Computed values

Hf3Sr2S8 (space group C2/m)
functional: MACE-MPA-0 (machine-learned potential)
heat of formation: -1.76 eV atom⁻¹

Cd3PbSeS3 (space group Cm)
functional: SevenNet-0+D3(BJ) (machine-learned potential)
heat of formation: -0.58 eV atom⁻¹

NbTiCAs (space group P-6m2)
functional: r2SCAN-L
heat of formation: -0.88 eV atom⁻¹

RhAgK2H6 (space group P-3m1)
functional: HSE06
heat of formation: -0.33 eV atom⁻¹

ZnNbTi2 (space group Fm-3m)
functional: PBEsol
heat of formation: -0.06 eV atom⁻¹

YCaS2 (space group P63/mmc)
functional: r2SCAN
heat of formation: -2.32 eV atom⁻¹

SnHgCu2TeSe3 (space group Cm)
functional: PBEsol
heat of formation: -0.21 eV atom⁻¹

Cd4S3Te (space group P-4m2)
functional: LDA
remark: doubtful: it includes the strain energy of another functional's geometry
heat of formation: -0.56 eV atom⁻¹

MoZr5Si4 (space group P4/m)
functional: HSE06
heat of formation: -0.93 eV atom⁻¹

Co4MoZr (space group F-43m)
functional: optB88-vdW
heat of formation: -0.13 eV atom⁻¹

Al2AsSb (space group P-4m2)
functional: PBEsol
heat of formation: -0.25 eV atom⁻¹

keutschite (Cu2AgAsS4)
functional: MACE-MPA-0 (machine-learned potential)
heat of formation: -0.17 eV atom⁻¹